formula & case & theory & remark & result \\
\hline
CH3C(C)CCH2* + O* -> CH3C(C)CCH* + OH* on Ru (0001) & - & harmonic transition-state theory on RPBE//rev-vdW-DF2 & - & log10 of the site-normalized forward rate constant in s⁻¹ at unit coverages, 200 °C -1.6; log10 of the site-normalized forward rate constant in s⁻¹ at unit coverages, 300 °C 1.1; log10 of the site-normalized forward rate constant in s⁻¹ at unit coverages, 400 °C 2.9; log10 of the reverse rate coefficient in s⁻¹ per surface site at 300 °C, for unit coverages of the reacting species 3.8 \\
the reaction CO* → C* + O* on Mo(110) precovered with 7.1 CO per nm² & 1.12 nm² cell & harmonic transition-state theory on r2SCAN+rVV10//rev-vdW-DF2 & the same calculation in rev-vdW-DF2 missed its lab check on clean surfaces' barriers; the barrier may be too high, as the path starts above the reactants' lowest state & log10 of the forward rate coefficient in s⁻¹ at 200 °C -0.6; log10 of the forward rate coefficient in s⁻¹ at 300 °C 1.6; log10 of the forward rate coefficient in s⁻¹ at 400 °C 3.1 \\